* bixbyite In2O3 (Ia-3), Co migration by the interstitial mechanism, path: the lowest for long-range travel, charge +2: DFT-r2SCAN (remark: a rival form or path lies close; the supercell may bias an open shell's anisotropy; a doubtful electronic state; it may have changed its form; not checked against measurements) migration barrier at +2% biaxial strain in the (001) plane in the most favourable orientation 0.558 eV
* B1 TiC, diffusion of interstitial helium, path: the lowest for long-range travel: DFT-PBEsol (remark: it may have changed its form; not checked against measurements) migration barrier at +2% biaxial strain in the (001) plane in the most favourable orientation 0.140 eV